Simulation summary

| Compound | Space group | Case | Theory | Remark | Result |
|---|---|---|---|---|---|
| monoclinic HfO$_{2}$ | P2$_{1}$/c | C$_\text{i}$, net spin moment: 1 μB for charge +1, 0 μB for charge 0 | HISS | the host also self-traps holes; such values missed their lab check | emission bandwidth at 0 K for hole capture by a center of charge 0 0.64 eV |
| monoclinic ZrO$_{2}$ | - | Ge$_\text{Zr}$, net spin moment: 1 μB for charge -1, 0 μB for charge -2 | DD-r²SCAN | one charge is never the lowest (negative U); such values missed their lab check | full width at half maximum of the emission band at 0 K for electron capture at charge -1 0.58 eV |
| 2H-AlN | - | V$_\text{Al}$–Y$_\text{Al}$, net spin moment: 3 μB for charge 0, 2 μB for charge -1 | DD-r²SCAN | the spin is unsure; such values missed their lab check | full width at half maximum of the emission band at 0 K for electron capture at charge 0 0.46 eV; emission bandwidth at 0 K for hole capture by a center of charge -1 0.49 eV |
| zinc-blende Si$_{0.5}$Ge$_{0.5}$ | F$\bar{4}$3m | N$_\text{Si}$, ordered-alloy cell, spin magnetization 1 μB with defect charge 0 and 0 μB with defect charge -1, defect charge -1 taken in a metastable atomic arrangement | HISS | the same atoms are lower as another defect; such values missed their lab check | full width at half maximum of the emission band at 0 K for electron capture at charge 0 0.07 eV; emission bandwidth at 0 K for hole capture by a center of charge -1 0.08 eV |